DFT results

dissociation step *WO(C2H5)F3 → *WOF3 + *C2H5 on the (110) facet of W by rev-vdW-DF2 → dTS(W-C), breaking bond 2.70 angstrom, ν_imag of the transition state (magnitude, slab frozen) 156 cm⁻¹, net charge on the adsorbate at the saddle point (Bader partitioning) -1.79 e, zero-point energy contribution to the forward activation barrier -0.05 eV